Task: estimate the DFT-r2SCAN result for the (110) surface of Sc3NiZn2 in P4/mmm, No. 123 (6.8 Å thick film).
Answer: average DOS within approximately ±0.2 eV of the Fermi level 0.940 states/eV per atom

Q: What does DFT-PBEsol give for BaZnInGa2 in Imm2, No. 44?
A: The average DOS within approximately ±0.2 eV of the Fermi level is 0.363 states/eV per atom, the GH is 30.85 GPa, the polycrystalline Young's modulus (Hill) is 77.11 GPa, the Poisson's ratio from the Hill-averaged bulk and shear moduli is 0.249, the longitudinal acoustic velocity (polycrystalline average) is 3.744 km/s and the isotropic aggregate VS is 2.163 km/s.

Task: estimate the DFT (LDA) result for the (110) surface of MoAl in Fd-3m, No. 227 (4.4 Å thick film).
Answer: average DOS within approximately ±0.2 eV of the Fermi level 1.161 states/eV per atom

Task: estimate the DFT-PBEsol result for Nb2Pd in Fmmm, No. 69.
Answer: average DOS within approximately ±0.2 eV of the Fermi level 0.712 states/eV per atom and average Fermi velocity 5.101 10⁵ m/s